Calculated properties

CaRuB4 (space group Cmmm) by r2SCAN → field gradient Vzz (Ca) 0.92 ×10²¹ V/m², field gradient's asymmetry (Ca) 0.52, quadrupole coupling size (Ca) 0.907 MHz, highest NQR line (Ca) 0.189 MHz, field gradient Vzz (Ru) 3.09 ×10²¹ V/m², field gradient's asymmetry (Ru) 0.62